Computed values

Task: estimate the Boltzmann equation in PET-MAD, on a structure that the potential relaxed and DFT didn't result for CuPt-ordered Ga$_{0.5}$Al$_{0.5}$As (temperature: 300).
Answer: average phonon thermal conductivity at 300 K from Boltzmann transport with an ML potential 39.89 W m⁻¹ K⁻¹, κ$_{L}$ along the highest-κ$_{L}$ direction (BTE, MLIP, 300 K) 42.25 W m⁻¹ K⁻¹, Boltzmann-transport lattice thermal conductivity κ$_{l}$ along the poorest-conducting direction at 300 K from a machine-learned force field 35.17 W m⁻¹ K⁻¹, ratio of maximum to minimum directional lattice thermal conductivity at 300 K from the Boltzmann transport equation with a machine learning interatomic potential 1.20, average isotopically pure lattice thermal conductivity at 300 K (BTE, machine-learning potential) 40.58 W m⁻¹ K⁻¹ and avg. phonon linewidth/frequency (300 K, BTE, ML potential) 0.36 %
When Ga0.5Al0.5As (alloy, F-43m) is measured, the thermal conductivity is 11 W/(m K) (alloy).

Task: estimate the GGA-PBEsol result for the (11-21) surface of Ta5N6 (space group P63/mcm).
Answer: E$_{surf}$ 2.48 J/m2

Q: What does r²SCAN give for tetragonal ordered Mg$_{0.8}$Cd$_{0.2}$S (space group I$\bar{4}$m2)?
A: The formation enthalpy is -1.48 eV/atom.

Q: What does r²SCAN give for hexagonal Ga$_{5}$Ta$_{6}$ (space group P6$_{3}$/mmc)?
A: The mass density is 12.82 g cm⁻³, the signed distance to the hull of all other phases (positive above) is 80 meV atom⁻¹, the cohesive energy (E$_{coh}$) is 5.85 eV/atom and the density of states at the Fermi level is 0.46 per eV per atom.

Q: What does r²SCAN give for HfIr2 (space group Cmmm)?
A: The formation enthalpy is -0.92 eV/atom.

Task: estimate the Meep, on r²SCAN+rVV10 with the gap of HSE06 result for monoclinic Sb$_{2}$AsS$_{2}$ (space group C2/m).
Answer: wire-grid polarisation extinction ratio for 193 nm light 16.6 dB and 193 nm transmittance as a wire-grid polarizer 32 %

Q: What does r²SCAN give for tetragonal In$_{8}$PtCa$_{2}$ (space group P4/mmm)?
A: The total magnetic moment per atom is 0.00 Bohr magnetons per atom.

Q: What does r²SCAN with the gap of HSE06, with independent particles give for RuSbO₄ (space group I4₁md, tetragonal)?
A: The optical constant k of the film at 193 nm is 0.78, the real part of the film's complex refractive index at 193 nm is 2.33 and the film thickness required to reach an optical density of 3 at 193 nm is 133 nm.

Task: estimate the r²SCANh result for monoclinic Na$_{2}$NbO$_{6}$As (space group C2/c).
Answer: cell volume per atom 13.5 Å³/atom

Task: estimate the HSE result for hexagonal GaBa$_{3}$N$_{3}$ (space group P6$_{3}$/m).
Answer: total magnetic moment per atom 0.00 Bohr magnetons per atom

Task: estimate the r²SCAN result for monoclinic ZnMg$_{2}$Se$_{2}$S (space group Cc).
Answer: formation enthalpy -1.30 eV/atom

Q: What does r²SCAN+U give for a (01$\bar{1}$2)-oriented surface of delafossite RhCuO$_{2}$?
A: The ionization potential is 4.92 eV.

Q: What does r²SCAN give for orthorhombic TaMg$_{2}$N$_{3}$ (space group Cmc2$_{1}$)?
A: The largest e$_{33}$ over all crystal orientations is 1.56 C/m2, the maximum longitudinal piezoelectric strain coefficient is 24.5 pC/N, the g$_{33}$,max is 174.6 mV m/N, the largest shear component of the piezoelectric tensor d$_{ij}$ is 27.9 pC/N, the hydrostatic charge constant (d$_{h}$) is 6.0 pC/N and the largest squared coupling factor of the longitudinal thickness mode is 15.4 %.

Q: What does r²SCAN give for orthorhombic Fe$_{3}$Mn$_{5}$ (space group Cmmm)?
A: The cell volume per atom is 12.7 Å³/atom.

Task: estimate the Meep, on r²SCAN+rVV10 with the gap of HSE06 result for α-Tl$_{2}$Te$_{2}$O$_{5}$.
Answer: metalens zone efficiency at 532 nm 52.7 %

Q: What does r²SCAN give for tetragonal AlZn$_{2}$Zr$_{2}$ (space group I4/mmm)?
A: The square root of the Fermi-surface average of v_F² is 4.84 10⁵ m/s, the ω$_{p}$ (E ∥ a) is 4.85 eV, the ħω_p,b is 4.85 eV and the plasma energy along the c direction is 2.66 eV.